DFT results

compound	space group	case	functional	remark	result
amorphous HfO2 with 6.7 OH per nm²	-	N atom (bonded to 2 C and Zr; accepting an H bond from O) of intact adsorbed Zr(NMe2)4, coverage 0.84 per nm²	HSE06 ΔSCF on r2SCAN+rVV10 geometries	its lab check passed, but had no case like this; one small patch, and a learned potential made the glass; at best metastable, as a reacted form is lower; a bond of the surface opens	binding energy Eb of the nitrogen 1s level with respect to the vacuum level of the surface without adsorbates (calibrated to one measured line) 402.69 eV
adsorbed CH on Ru(0001) with preadsorbed F at 7.9 atoms/nm²	-	supercell area of 1.02 nm²	RPBE//rev-vdW-DF2	the same calculation in rev-vdW-DF2 missed its lab check on clean surfaces	formation energy (reference species: CH4(g), H2(g)) 1.06 eV; change in E_ads with respect to the pristine surface (positive = less strongly bound) 0.19 eV
SiMeCl3 adsorbed on Si(100)-(2×1), with one Cl on each dimer atom	-	coverage 0.85 per nm², intact	RPBE-D3//r2SCAN+rVV10	not checked against measurements	electronic adsorption energy ΔE_ads, exothermic negative -0.28 eV
polar orthorhombic (Pca21) ZrO2 with Ga on 3.12% of the cation sites and F on 1.56% of the anion sites	-	σ = 0, single SQS configuration, Zr31GaO63F	LDA	not checked against measurements	bulk modulus (Voigt–Reuss–Hill average) 218 GPa; polycrystalline shear modulus in the Hill approximation 105 GPa
the gas-phase dissociation HfCl4(AsH3)⁻ → HfCl4⁻ + AsH3	-	-	ωB97M-V//ωB97X-D3(BJ)	not checked against measurements	energy change on dissociation at 0 K 0.19 eV
surface-bound Zn(C2H5)(hfacac) on Rh(111)	-	hfac: hexafluoroacetylacetonate	rev-vdW-DF2	this method missed its lab check on binding energies	harmonic free energy of adsorption at 10 Pa and 200 °C -1.06 eV; harmonic free energy of adsorption at 10 Pa and 300 °C -0.74 eV; harmonic free energy of adsorption at 10 Pa and 400 °C -0.42 eV
gas-phase reaction Ge(OtBu)2 → Ge(OH)(OtBu) + Me2C=CH2	-	-	ωB97M-V//PBE0-D3(BJ)	not checked against measurements	reaction enthalpy at 298 K 55.6 kJ mol⁻¹; ΔrG (298 K, 1 bar) 0.0 kJ mol⁻¹; ΔrG (500 K, 1 bar) -40 kJ mol⁻¹; ΔrG (700 K, 1 bar) -79 kJ mol⁻¹
HfZrO4	Pc, monoclinic	N interstitial (N_{i}), polar orthorhombic phase, Hf and Zr in alternate (001) planes, charge +1, atom: N with 2 O at 1.41 to 1.51 Å, 1 Zr at 2.10 Å and 1 Hf at 2.17 Å, part of the defect	r2SCAN ΔSCF	such values missed their lab check	N 1s XPS chemical shift vs. N on the O site (q = -1) 5.65 eV; initial-state term of ΔEB(N 1s) (reference: N on the O site, defect charge -1) 5.00 eV; final-state contribution to the N 1s core-level shift relative to N on the O site in charge state -1 0.65 eV
first saddle point on the reaction path for Si–Ge bond rupture by HF in water-solvated Si(OH)3-GeH3 (cluster model for SiGe)	-	3 further explicit waters, etchant at 1 mol/L, associative path; at this point: Si-F forms and 2 H transfers	B3LYP-D4/C-PCM	-	internuclear distance of the scissile Si–Ge bond to the leaving group 2.394 angstrom; imaginary frequency (absolute value) 422 cm-1; Si···F distance for the bond being formed 1.926 angstrom; ∠(forming bond, bond to LG) 84 deg
amorphous SiO2 with a surface Si-CH3 density of 4.1 nm⁻²	-	Al atom (bonded to 3 C, and to O of the surface) of intact adsorbed AlEt3, adsorption density 0.69 nm⁻²	HSE06 ΔSCF on r2SCAN+rVV10 geometries	not checked against measurements; one small patch, and a learned potential made the glass; at best metastable, as a reacted form is lower	aluminum 2p3/2 binding energy minus that of aluminum bonded to 3 carbon atoms in gaseous AlEt3 -1.96 eV
W(100) slab with a single F-for-W substitution at 1.5 Å depth	-	F shifts off the site during geometry optimization	rev-vdW-DF2	this method missed its lab check on pure metals; metastable, as a structure with a displaced host atom lies over 1 eV lower	ΔE for host + HF(g) → host with F replacing one W + ½ H2(g) + W(s) 4.22 eV; ΔE_seg (this site minus the equivalent site at 4.6 Å depth) -0.73 eV
EtSH adsorbed on amorphous Si3N4 with 4.3 NH2 and 4.3 NH per nm²	-	molecular adsorbate, areal density 0.86 nm⁻²	r2SCAN+rVV10	one small patch, and a learned potential made the glass; the surface is metastable, as it has a lower form	shortest S-H···N hydrogen bond length, from adsorbate H to acceptor N 2.03 angstrom; largest adsorption-induced change in S-H bond length 0.027 angstrom
Ge–H bond cleavage in the germanium cluster model Ge(GeH3)3-H by OH⁻ in aqueous solution	-	adduct-free direct pathway, 1 M etchant, 3 added explicit waters	PBE0-D3(BJ)/SMD//B3LYP-D4	this method missed its lab check; rough, as its top isn't a saddle; ωB97M-V's barriers for Ge and SiGe are far above those from measured etch rates	activation free energy at 25 °C (largest rise from the reactants or any earlier minimum) 130.8 kJ mol⁻¹; log10 of the Eyring rate constant per bond (s⁻¹) at 25 °C and 1 M etchant -10.1
rutile TiO2/SiO2 (001) superlattice	-	1 and 3 cation planes in turn, stress-free, space group Cmmm	r2SCAN+rVV10	not checked against measurements	CN_eff(Si) 6; max. Si displacement from ideal site 0.03 angstrom; max. O displacement from ideal site 0.10 angstrom
bare α-Al2O3 (0001) substrate	-	surface Al atom (bonded to 5 O; 1.6 Å below the adsorbate-free surface's top heavy atom; one of 2 alike) beside intact adsorbed MoOCl4, adsorption density 0.73 nm⁻²	HSE06 ΔSCF on r2SCAN+rVV10 geometries	its lab check passed, but had no case like this; partly dissociated, with a bond stretched by over 18%; its calibration, in a metal, may not carry over; a bond of the surface opens	binding energy Eb of the aluminum 2p3/2 level with respect to the vacuum level of the surface without adsorbates (calibrated to one measured line) 78.60 eV
WSi2	I4/mmm, tetragonal	free-standing [001] nanowire (d = 1.03 nm), 48 atoms/cell, cell formula W16Si32	RPBE on rescaled r2SCAN geometries	-	electronic density of states at the Fermi energy, N(EF) 0.475 states/(eV atom)
gas-phase reaction NbCl5(py) → NbCl5 + pyridine	-	py: pyridine	PBE0-D3(BJ)	-	Nb-N bond length to the leaving ligand in the reactant 2.375 angstrom; Wiberg-Mayer bond order to the leaving group (total) 0.33; relaxed force constant of the bond that breaks 95 N/m; net Bader charge on the leaving group in the reactant 0.12 e; ΔE_elec for dissociation into unrelaxed fragments 152 kJ mol⁻¹
insertion channel of the gas-phase SiH2 + SiBr4 reaction leading to SiH2BrSiBr3	-	-	r2SCAN-D4//ωB97X-D3(BJ)	-	enthalpy of reaction at 298 K -261.8 kJ mol⁻¹
an O vacancy near the interface of amorphous Al2O3 on amorphous InGa3Zn2O8	-	1.2 Å into the amorphous Al2O3 from interface 1, at a site bonded to 2 Al + 1 Ga	r²SCAN	one site in one model; a nearby site is lower; a lower state of another sort isn't counted; includes a wider rearrangement of the stack; not converged with the cell's size; a lower structure may be missing; the same calculation in HSE06 missed its lab check	effective correlation energy U_eff at charge state +1 -0.73 eV
zinc-blende SiGe	F-43m, cubic	vanadium interstitial, ordered compound, not a random alloy, M_tot(q = +1) = 2 μB, M_tot(q = 0) = 1 μB, q = +1 in a local, not global, energy minimum	DD-r2SCAN	the spin is unsure; such values missed their lab check	classical (Franck-Condon) emission energy for radiative electron capture at charge +1 0.20 eV; vertical photoionisation energy for electron release from charge state 0 0.40 eV; vertical transition energy for radiative hole capture, initial charge state 0 0.70 eV; vertical excitation energy from the VBM to the defect level, initial charge state +1 0.89 eV
gaseous Mo(CO)2(N2)	-	name: dicarbonyl(dinitrogen)molybdenum	binary-encounter-Bethe (BEB) theory on Hartree-Fock orbitals with an ωB97M-V threshold	not checked against measurements; Hartree-Fock's electronic state may differ from DFT's	total ionization cross section at an incident electron energy of 8 eV 0.0896 Å²; total ionization cross section at an incident electron energy of 10 eV 1.10 Å²; total ionization cross section at an incident electron energy of 12 eV 2.11 Å²; total ionization cross section at an incident electron energy of 15 eV 3.35 Å²; total ionization cross section at an incident electron energy of 20 eV 5.74 Å²; total ionization cross section at an incident electron energy of 30 eV 9.84 Å²
aqueous cleavage of the Ga-O bond of Ga(OH)2(H2O)-OSn(OH)3 (a cluster model of an oxide of In, Ga, Zn or Sn, such as IGZO or ITO) by H2O2 (keeping its O-O bond)	-	with 3 extra explicit water molecules and 1 M etchant, route where the new group first attaches to the metal	ωB97M-V/SMD//B3LYP-D4	this method missed its lab check; includes the metal's uptake of water; the metal may hold too few waters; forms with a further bridge, which can be much lower, were left out	Gibbs energy change ΔG for forming the prereaction complex from the separated reactants at 25 °C -50.6 kJ mol⁻¹; first transition-state free energy with respect to infinitely separated reactants (gallium–oxygen bond formation and hydrogen transfer, 25 °C) -20.6 kJ mol⁻¹; Gibbs free energy change from the separated reactants to the bond-intact intermediate bearing a new non-water ligand on the metal center at 25 °C -59.7 kJ mol⁻¹; free energy of the second transition state (Ga–O bond breaking) relative to the isolated reactants at 25 °C -0.5 kJ mol⁻¹; ΔG(separated reactants → product complex) at 25 °C -23.9 kJ mol⁻¹
the gas-phase dissociation MoFCl5 → MoCl5 + F	-	-	r2SCAN-D4//ωB97X-D3(BJ)	not checked against measurements	dissociation energy at 0 K 3.25 eV
a-InGaZnO4 (cooling rate 270 K/ps)	-	O atom (bonded to 3 Ga at 1.86 to 1.91 Å), sample 2, generated by quenching, no defect introduced	r²SCAN	such values missed their lab check; a learned potential made the glass	electric quadrupole coupling constant C_Q of the O-17 nucleus 5.29 MHz; asymmetry ηQ of the quadrupole coupling tensor 0.53
3-atom Ru cluster on TiN(111), with a full layer of O in the places of the next N, and H on one O in three	-	unreacted adsorbed state	r2SCAN+rVV10	this method missed its lab check; rests on an intact structure that is metastable against reacting with the surface; its magnetic state differs between methods; an idealized termination	energy of the heaped or upright form less the flat-lying form -0.73 eV
Ir	Fm-3m, cubic	under (001)[110] shear, all other stress components relaxed	r²SCAN	past the first instability in r2SCAN	minimum eigenvalue of the acoustic tensor at 10.5% shear strain 113.3 GPa; minimum eigenvalue of the acoustic tensor at 17.5% shear strain 7.1 GPa
layered hexagonal phase of GaN with a lanthanum cation fraction of 16.7%, constrained to stay flat	-	σ = 0, single SQS configuration, Ga40La8N48	LDA	not checked against measurements	ΔE vs. wurtzite (B4) 391.8 meV per formula unit
neodymium-doped HfO2 in the polar Pca2_1 phase, Nd on 18.8% of cation sites with compensating V_O on 4.69% of O sites	-	at zero stress, single quasirandom Hf26Nd6O61 supercell without domain walls, tensor axes: 1 long axis, 3 along P (P = 0 in fluorite)	r²SCAN	not checked against measurements; the polar phase is strongly distorted	e33 -0.73 C/m2; e31 -1.05 C/m2; e32 -0.65 C/m2; e15 0.09 C/m2; e24 0.40 C/m2
4L-MoS2 (AbA CaC AbA BcB)	-	registry given bottom first, anions in caps	rev-vdW-DF2 with spin-orbit coupling	not checked against measurements	layer-projected weight of the conduction band minimum (CBM) on layer 1 from the bottom 16 %; layer-projected weight of the conduction band minimum (CBM) on layer 2 from the bottom 48 %; layer-projected weight of the conduction band minimum (CBM) on layer 3 from the bottom 29 %; layer-projected weight of the conduction band minimum (CBM) on layer 4 from the bottom 7 %
reaction Ni(acac)* + H* → Ni* + Hacac* on Ni(111)	-	Hacac: acetylacetone (enol), acac: acetylacetonate	r2SCAN+rVV10//rev-vdW-DF2	this method puts whole depositions too far uphill	energy change of the surface reaction, each species adsorbed on its own 1.01 eV
gas-phase dissociation Zr(NMe2)(OH)3 → Zr(OH)3 + NMe2	-	-	ωB97M-V//ωB97X-D3(BJ)	not checked against measurements	dissociation energy at 0 K 3.65 eV
fluorite-type CoSi2	Fm-3m	Ge on Si's site next to a vacancy of Si, in the lowest form on its migration path	RPBE	a rival form or path lies close; not checked against measurements	V_rel -1.1 Å^3